Simulation summary

Within PBEsol on HSE06 geometries, interstitial H (charge +1; 0.9 Å into the Si0.75Ge0.25 from the Si0.75Ge0.25/SiO2 interface at the channel's upper face; nearest its centre are H at 0.0 Å, Si at 1.6 Å and Si at 1.6 Å) in a stack of HfO$_{2}$/SiO$_{2}$ on (001) Si$_{0.75}$Ge$_{0.25}$ coherently strained to silicon (remark: atoms' shifts narrowly missed their lab check; one small model of the interface; the alloy is an ordered stand-in) is found to have a defect-induced initial-state Si 2p core-level shift for one atom 3.2 Å from the defect center of 0.52 eV, a defect-induced initial-state Ge 2p core-level shift for one atom 3.2 Å from the defect center of 0.38 eV, a defect-induced initial-state Si 2p core-level shift for one atom 3.4 Å from the defect center of 0.40 eV, a defect-induced initial-state O 1s core-level shift for one atom 3.6 Å from the defect center of 0.34 eV, a defect-induced initial-state O 1s core-level shift for one atom 3.8 Å from the defect center of 0.30 eV and a defect-induced Si 2p BE shift without final-state effects (one atom 3.9 Å from the defect center, lower signed value of the 2 site types there) of 0.26 eV.
An N atom (bonded to 2 C and Si; one of 2 alike) of intact adsorbed SiH(NMe2)3 on hydroxylated (-111) surface of monoclinic HfO$_{2}$ with 2.3 terminal and 2.3 bridging OH groups per nm² (θ = 0.76 nm⁻²) was studied in PBEsol ΔSCF on r²SCAN+rVV10 geometries (remark: not checked against measurements), where its chemical shift ΔE$_{b}$ of the N 1s core level relative to N with 2 C and one Si as bonded neighbours in an isolated HSi(NMe2)3 molecule equals 0.00 eV.
An O vacancy defect adjacent to F at the O position in θ-alumina (in the lowest-energy configuration along its migration path) was studied in r²SCAN (remark: the pair may not be bound; a rival form or path lies close; not checked against measurements), where its relaxation volume for q = +3, E$_{F}$ at the VBM equals 4.2 Å3 and its V$_{rel}$ (q = +3, E$_{F}$ = CBM) equals 25.8 Å3.
Within r²SCAN with HSE06 band edges, P on As's site in CuAu-ordered GaAlAs2 (P-4m2) (an ordered alloy, with the pure elements as reservoirs) (remark: not checked against measurements) is found to have a ΔH$_{f}$ (E$_{F}$ = E$_{VBM}$ + E$_{g}$/2) of -0.15 eV and a thermodynamically stable charge state at E$_{F}$ = E$_{VBM}$ + E$_{g}$/2 of 0.00 e.
Within HSEsol, Ge at the Hf position in HfSiO$_{4}$ (hafnium silicate) (I4$_{1}$/amd) (ground-state configuration in each charge state) (remark: the supercell may bias an open shell's anisotropy; not checked against measurements) is found to have a P$_{min}$ (q = +1, E$_{F}$ at VBM), lowest principal value of the elastic dipole tensor P$_{ij}$ (P > 0 for expansion) of -17.3 eV, an elastic dipole P$_{mid}$ (intermediate eigenvalue, positive for outward expansion of the crystal), charge +1, E$_{F}$ = VBM of -13.4 eV and a maximum eigenvalue of the elastic dipole tensor P$_{ij}$ for q = +1 and E$_{F}$ = E$_{VBM}$ (positive = expansive) of 1.4 eV.
the gas-phase reaction ZnBr2 → ZnBr + Br was studied in a collision-limit estimate on r²SCAN-D4//PBE0-D3(BJ) with Lindemann falloff (remark: not checked against measurements), where its decadic logarithm of the maximum rate coefficient in s⁻¹ at 300 °C in 100 Pa of N$_{2}$ equals -22.3.
A N vacancy defect adjacent to C at the Si position in beta-silicon nitride (charge 0, spin 1/2, on the N site with 3 Si at a mean 1.73 Å, about Cs symmetry, nucleus: Si with 4 N at 1.72 to 1.76 Å, 2.83 Å from the atom with the most spin, mean of 2 alike) was studied in HSE06 (remark: the isotropic part lacks core polarization), where its smallest-magnitude principal value of the ²⁹Si hyperfine tensor equals -38.8 MHz, its median-magnitude eigenvalue of A(²⁹Si) equals -39.2 MHz and its largest-magnitude principal component of A(²⁹Si) equals -46.2 MHz.
a rutile cell of 8 TiO$_{2}$ formula units with 2 Ti replaced with Al and 1 O atom removed (lowest arrangement found, (110) film strained 50% of the way to the lattice of MoO2, space group Cm, the ideal rutile cell's axes a ≤ b, single domain at 0 K and fixed strain) was studied in LDA (remark: the same calculation in r2SCAN+rVV10 missed its lab check; the field probably drives it into or near another form; the cell is polar, so this may be a frozen ferroelectric's response; r2SCAN+rVV10 missed a lab check of how strain shifts anatase's soft mode; undoped rutile TiO2 comes out much too soft), where its electric-field-induced polarisation at 1 MV/cm along the softer of the two film-normal directions equals 19.42 μC/cm² and its out-of-plane energy storage density at 1 MV/cm (softer polarity) equals 12.23 J/cm³.
A random atom in amorphous oxide of In and Ga in the atomic ratio 1:2 (free of defects) was studied in r²SCAN ΔSCF (remark: not checked against measurements; a learned potential made the glass), where its O 1s core-level binding energy shift relative to the O average in the defect-free film, averaged over the 5 sites bonded to 2 In and 1 Ga equals -0.16 eV, its O 1s core-level binding energy shift relative to the O average in the defect-free film, averaged over the 4 sites bonded to 2 In and 2 Ga equals -0.12 eV and its O 1s core-level binding energy shift relative to the O average in the defect-free film, averaged over the 3 sites bonded to 1 In and 2 Ga equals -0.08 eV.
gaseous c-C4F7 (name: heptafluorocyclobutyl radical) was studied in ωB97X-D3(BJ), where its minimum Hirshfeld spin population on any C atom equals 0.02 and its maximum Hirshfeld spin population on a single C atom equals 0.59.
Within RPBE + a wind-force scattering model, the vacancy-mediated jump of one Cr solute atom into an adjacent vacant W site in W (tungsten) (Im-3m) (d = 2.74 Å, Δ(x, y, z) = (0.5, 0.5, 0.5) in fractional coordinates) (remark: the same calculation in r2SCAN missed its lab check; the functionals differ widely; its sign is often wrong in transition metals) is found to have an electromigration wind-force coefficient K, Z*$_{wind}$ × ρ, with j parallel to the jump vector (negative = force in the direction of electron flow) of -213 uOhm cm.
the gas-phase dissociative ionization e⁻ + SnMe2Cl2 → SnMeCl2 + CH3⁺ + 2 e⁻ was studied in ωB97M-V//ωB97X-D3(BJ) (remark: not checked against measurements), where its thermodynamic energy threshold E$_{thr}$ at 0 K equals 12.65 eV.